Crystal & Symmetry & System & Method & Remark & Substitution energy [eV] \\
\hline
fcc Sc & - & zinc substitutional (Zn$_\text{Sc}$), 1 in 27 & PET-OMAD-S (machine-learned potential) & - & -0.24 \\
NaCl-type ThN & - & chlorine on the nitrogen site (Cl$_\text{N}$), 1 in 16 & PBEsol+SOC & doubtful: it includes the strain energy of another functional's geometry & 1.26 \\
WSiC2 & P3m1 & Ga substituting for Si (site 2 of 3), 1 in 12 & DFT-r2SCAN & - & 0.98 \\
InAl2P3 & P3m1 & Pb substituting for In, under -2.4% of biaxial strain in the (0001) plane ({111} on the underlying cubic axes), 1 in 4 & PET-MAD-S 1.6 (machine-learned potential) & - & 1.55 \\
trigonal WMoS$_3$Te & No. 156 & selenium on the sulfur site (Se$_\text{S}$) (site 1 of 3), 1 in 12 & DFT (LDA) & doubtful: it includes the strain energy of another functional's geometry & 0.60 \\
trigonal Hf$_2$TiC$_3$ & No. 164 & vanadium on the titanium site, 1 in 4 & DFT-PBEsol & - & 1.04 \\
montroydite (HgO) & No. 62 & phosphorus on the oxygen site (P$_\text{O}$), 1 in 16 & DFT (LDA) & doubtful: it includes the strain energy of another functional's geometry & 2.36 \\
NaZnSb & P4/nmm & Cu substituting for Zn, 1 in 8 & DFT (LDA) & doubtful: it includes the strain energy of another functional's geometry & 0.10 \\
Cd3Hg3Se2Te4 & P1 & Al substituting for Hg (site 1 of 3), 1 in 6 & DFT-r2SCAN & - & -0.21 \\
orthorhombic InGaAlSb$_3$ & No. 25 & silicon on the antimony site (Si$_\text{Sb}$) (site 4 of 6), 1 in 12 & DFT (LDA) & doubtful: it includes the strain energy of another functional's geometry & 1.11 \\
β-Si$_3$N$_4$ & - & carbon on the nitrogen site (C$_\text{N}$) (site 2 of 2), 1 in 16 & DFT-PBEsol & - & 3.89 \\
orthorhombic HfTiSi$_2$ & No. 31 & aluminum on the silicon site (Al$_\text{Si}$) (next to 3 Hf, 2 Si and 4 Ti), 1 in 16 & DFT-r2SCAN & - & 0.74 \\